BaPd2P2 (P4/mmm, no. 123) by r2SCAN => orbital-resolved DOS at EF for Ba 5d (eV⁻¹ per Ba atom) 0.18, orbital-resolved DOS at EF for Pd 4d (eV⁻¹ per Pd atom) 0.12, orbital-resolved DOS at EF for P 3p (eV⁻¹ per P atom) 0.23
Sr2Mg2Zn3 (C2/m, no. 12) by r2SCAN => Bader partial charge averaged over Sr sites 1.25 e, Bader partial charge averaged over Mg sites 1.13 e, Bader partial charge averaged over Zn sites -1.59 e
PdIrTe3 (Cmc21, no. 36) by r2SCAN => volume per atom 23.5 A^3/atom
TbLuCu2O2Se2 (P4mm, no. 99) by r2SCAN => splitting of the top two valence bands 0.00 eV
CaAlCmO4 (I4mm) by r2SCAN => electron DOS effective mass 0.85 m₀, CB effective density of states at 300 K 2e+19 cm⁻³, energy separation to the next conduction band of the same spin 0.71 eV, effective mass of holes 2.4 m₀, hole DOS effective mass 5.3 m₀, NV (300 K) 3.1e+20 cm⁻³
Na2La2PaSe6 (C2/m, no. 12) by r2SCAN+rVV10 => 4p orbital population per Se atom (occupied states) 4.6, centre of gravity of the occupied Se 4p states with respect to the top of the valence band -2.93 eV
Ca6RhAg5 (Cmmm, no. 65) by r2SCAN => plasma frequency ωp 5.02 eV, √⟨v_F²⟩ 6.02 ×10⁵ m/s, figure of merit ρ0λ 13.2 ×10⁻¹⁶ Ω m², lowest free-carrier plasma energy 4.93 eV, largest principal plasma frequency 5.13 eV, product of resistivity and electron mean free path along the most favourable axis 13.0 ×10⁻¹⁶ Ω m²
InGa3Te4 (P63mc, no. 186) by r2SCAN+rVV10 => 5s orbital population per Te atom (occupied states) 1.7, centre of gravity of the occupied Te 5s states with respect to the top of the valence band -11.48 eV, 5p orbital population per Te atom (occupied states) 4.2, centre of gravity of the occupied Te 5p states with respect to the top of the valence band -3.02 eV
K2VBr2Cl4 (I4/m, no. 87) by HSE06 => largest unsigned sphere-projected magnetic moment among vanadium sites 0.96 μB
MnFe (P-3m1, no. 164) by r2SCAN => formation enthalpy 0.18 eV atom⁻¹
Y4AlS3 (Cmmm, no. 65) by r2SCAN => bare intraband plasma frequency ħω_p 3.56 eV, lowest bare plasma energy over all polarisations 3.09 eV, lowest volume plasmon energy Ep 12.58 eV, −Re(ε)/Im(ε) at a wavelength of 633 nm 0.11, solar absorptance of an opaque sample 51 %, daylight transmission at 10 nm thickness 44 %
Sr2EuMoO6 (P21/c, no. 14) by r2SCAN => 5d orbital population per Eu atom (occupied states) 1.1, band center ε_5d − EF of occupied Eu states -4.81 eV, 4f orbital population per Eu atom (occupied states) 6.6, band center ε_4f − EF of occupied Eu states -0.41 eV, 4d orbital population per Mo atom (occupied states) 3.4, band center ε_4d − EF of occupied Mo states -6.24 eV
YPd4Au7 (P-1, no. 2) by r2SCAN => 4d orbital population per Y atom (occupied states) 2.1, band center ε_4d − EF of occupied Y states -3.71 eV, 4d orbital population per Pd atom (occupied states) 9.4, band center ε_4d − EF of occupied Pd states -2.33 eV, 5d orbital population per Au atom (occupied states) 9.7, band center ε_5d − EF of occupied Au states -4.42 eV
Ca2Ag3Au2 (C2/m, no. 12) by r2SCAN => width of the photon-energy range with hyperbolic dispersion 0.00 eV, average imaginary part of the interband relative permittivity (800–2500 nm) 32
Mg3Ir2P2 (Cmcm, no. 63) by r2SCAN => density of states at the Fermi energy including spin-orbit interaction 0.27 per eV per atom, SOC-corrected cohesive energy 4.17 eV atom⁻¹
Ba2MgSnS5 (Cmc21) by r2SCAN+rVV10 => G 20.7 GPa, elastic modulus (E) 53.4 GPa, Poisson ratio 0.29, calculated density 4.12 g/cm3, K 40.4 GPa, Ranganathan–Ostoja-Starzewski anisotropy index 0.60